Simulation summary

When a (110)-oriented surface of Mg2Ni2Sn (space group #71) (no spin) is calculated with r2SCAN+rVV10, the workfunction is 4.2 eV.
We ran DFT-r2SCAN on CaSiTeO6 (space group #149) and found that its rigidity modulus is 71 GPa and its elastic modulus is 180 GPa.
We ran DFT-r2SCAN on Pt3GaB (space group #155) and found that its magnetic moment per atom is 0.0 μ_B/atom.
We ran DFT-HSE06 on AgZn2GaSe4 (space group #121) and found that its calculated direct gap E_g^dir is 1.88 eV.
We ran DFT-r2SCAN on a (112)-oriented surface of Li2MgIn8 (space group #123) and found that its workfunction is 4.0 eV.
We ran DFT-r2SCAN on the (33-1) surface of MgBe2S3 (space group Cc) and found that its surface energy γ is 0.6 J/m².
We ran PBEsol+U+V (U and V by linear response) on CaFe3Si4O12 (space group C2) (element: Fe) and found that its PBEsol+U+V band gap is 3.85 eV.
We ran DFT-r2SCAN on a (112)-oriented surface of Y3Al4 (space group #71) and found that its workfunction is 3.5 eV.
When alpha-Nd2S3 is calculated with DFT-HSE06 (remark: 4f levels left out), the calculated direct gap E_g^dir is 1.32 eV. Experimentally, Nd2S3 (γ, Th3P4-defect structure, I-43d) has an optical gap of 3.0 eV (approximate, optical absorption).
We ran DFT-PBEsol on the (011) surface of Sr2Ga (space group Pnma) and found that its workfunction is 2.5 eV.
When Cs3AlO3 (space group P21/c) (gap: HSE06, wavelength: 589, thickness: 500) is calculated with r2SCAN with independent particles and HSE06's gap, at long wavelengths, the zero-frequency IPA refractive index n(0) is 1.756 and the independent-particle birefringence Δn in the long-wavelength limit is 0.031.
We ran DFT-r2SCAN on LiSc2O3 (space group #65) and found that its electrical resistivity of a square nanowire 8 nm wide at 300 K (r2SCAN) is 29.4 μΩ·cm.
We ran AMSET without the carriers' screening of phonons (r2SCAN's bands fitted to HSE06's, with spin-orbit coupling) on AgCd2AlS4 (space group I-4) and found that its ratio of POP to total scattering rate for electrons in the pristine crystal at T = 600 K is 95 %, its AMSET n-type PF_best/PF_worst at 600 K and the optimal doping for the best axis is 1.1, its maximum n-type power factor along the best axis at 600 K (AMSET) is 3.6 μW/(cm K²), its n-type electrical conductivity from AMSET at a carrier density of 10¹⁹ cm⁻³ and T = 600 K is 78 S/cm and its μ_e (n = 10¹⁹ cm⁻³, 600 K, AMSET) is 49 cm² V⁻¹ s⁻¹.
We ran r2SCAN+rVV10 on Cs2PSe5 (space group #2) and found that its density is 4.15 g cm⁻³, its energy above the lowest-energy combination of other phases is 1 meV atom⁻¹ and its atomization energy per atom is 3.11 eV atom⁻¹.
When LaZn3As3 (space group #62) is calculated with an optimally tuned hybrid with spin-orbit coupling, the calculated band gap is 0.4 eV.
When BaCa3Ti4O12 (space group P4/mmm) is calculated with r2SCANh, the calculated band gap with SOC is 3.06 eV, the density is 4.56 g cm⁻³ and the energy above the lowest-energy combination of other phases is 53 meV atom⁻¹.